{"formula": "AlIn2N3", "sg": "P-3m1", "case": "ε_biax = -1.6% in the (0001) plane", "xc": "r2SCAN0", "computed band gap [eV]": 3.5}
{"formula": "SnGa2Sr3Ge", "sg": "Imm2", "xc": "PET-OMAD-S (machine-learned potential)", "wavenumber of the lowest-lying optical phonon at the Brillouin zone centre (negative if imaginary) [cm⁻¹]": 43.77}
{"formula": "BeCdSSe", "sg": "P3m1", "xc": "MACE-MPA-0 (machine-learned potential)", "average volume per atom [Å³/atom]": 22}
{"formula": "TiSe2Br2", "sg": "C2/m", "xc": "HSE06+D3", "average volume per atom [Å³/atom]": 26}
{"formula": "Sc2O3", "sg": "P63/mmc", "case": "on the lattice of In2O3", "xc": "DD-PBE0", "computed E_g^dir [eV]": 5.330, "experimental value": "unstrained Sc2O3 (cubic, Ia-3): band gap 6.0 eV"}
{"formula": "RaSe2", "sg": "C2/c", "case": "same cell size and shape as RaS2", "xc": "r2SCAN", "avg. NN distance r_NN [Å]": 2.680, "mean radius of the first coordination shell around the selenium site [Å]": 2.400}
{"formula": "Pt4Cr", "sg": "I4/m", "xc": "SevenNet-l3i5 (machine-learned potential)", "remark": "not the ground state", "wavenumber of the lowest-lying optical phonon at the Brillouin zone centre (negative if imaginary) [cm⁻¹]": 67.58}
{"formula": "ScYCSe", "sg": "P-6m2", "xc": "PBEsol", "elastic constant C33 [GPa]": 230.8, "elastic constant C44 [GPa]": 82.05, "isotropic Poisson ratio (VRH)": 0.227, "polycrystalline longitudinal elastic wave velocity v_l [km s⁻¹]": 6.382, "transverse elastic wave velocity in the polycrystal [km s⁻¹]": 3.793, "elastic Debye temperature θ_D [K]": 479.4}
{"formula": "HgPb2STe2", "sg": "Imm2", "xc": "r2SCAN", "wavenumber of the lowest-lying optical phonon at the Brillouin zone centre (negative if imaginary) [cm⁻¹]": -52.16}
{"formula": "Li3ClI2", "sg": "Imm2", "case": "ε_biax = +1.5% in the (001) plane", "xc": "PET-OMat-S+D3(BJ) (machine-learned potential)", "average volume per atom [Å³/atom]": 27}
{"formula": "LaPd4Zn", "sg": "Cmmm", "case": "-1.5% biaxial strain in the (100) plane", "xc": "r2SCAN", "remark": "without LO-TO splitting", "highest phonon wavenumber at q = 0 (without LO–TO splitting) [cm⁻¹]": 256}
{"formula": "Tc2As3P5", "sg": "P1", "case": "on the lattice of Mn2As3P5", "xc": "HISS", "computed band gap [eV]": 1.3}